According to a mean-field microkinetic model on r2SCAN+rVV10//rev-vdW-DF2 (worse than guessing on published processes), thermal ALD of NbSi2 on Si-terminated NbSi2(10-12) from NbH3Cp2, then SiCl4, then H2 (doses: 10 Pa for 2 s then 100 Pa for 10 s then 100 Pa for 10 s, with 5 s purges) (remark: this model missed its lab check; the model has no sink for the precursor's carbon, so any that stays limits growth; saturation is unsure, as dense layers rebuild the surface; no growth of NbSi2, with solid SiC favoured; that may be false, as this functional puts deposition too far uphill) has a net areal density of Nb atoms added per cycle at 400 °C of 0.00 atoms/nm² and a net areal density of Si atoms added per cycle at 400 °C of 0.00 atoms/nm².